Computed values

formula, space group, theory, remark, result, experiment
trigonal BaTe, "P-3m1, #164", r2SCAN+rVV10, -, net magnetic moment 0.00 μB/atom, -
Pd8BrF15, R3, r2SCAN0, -, density 6.42 g/cm³; energy above competing phases 57 meV/atom, -
monoclinic Ni(BF4)F2, "C2/m, #12", r2SCAN+rVV10, the magnetic order is undecided, net magnetic moment 0.12 μB/atom, -
Mo2C, Pbcn, r2SCAN meta-GGA, -, calculated band gap 0.00 eV, "band gap = 0 eV (alpha-Mo2C, orthorhombic, a metal, no gap)"
Mg2Pa2O7, Fd-3m, r2SCAN meta-GGA, -, formation energy -3.38 eV/atom, -
LaBiNiGeO6, R3, r2SCAN+U, -, formation energy -2.16 eV/atom, -
tetragonal ordered Hg0.75Zn0.25S, "I-42m, #121", r2SCAN meta-GGA, -, formation energy -0.40 eV/atom, -
orthorhombic MgSc2HfTe6, "Fdd2, #43", r2SCAN+rVV10, -, density 5.90 g/cm³; cohesive energy 4.38 eV/atom, -
MgNi2O4, P2/m, r2SCAN+U, -, density 4.89 g/cm³; energy above competing phases 15 meV/atom, -
hexagonal Ra4CuAsS3, "P6_3/mmc, #194", r2SCAN meta-GGA, -, volume 33.0 Å³/atom, -
orthorhombic Nb11MnSi24, "C222, #21", GGA-PBEsol, -, bulk modulus 188 GPa, -
CsZr18Se4S12, Cmm2, r2SCAN meta-GGA, -, net magnetic moment 0.00 μB/atom, -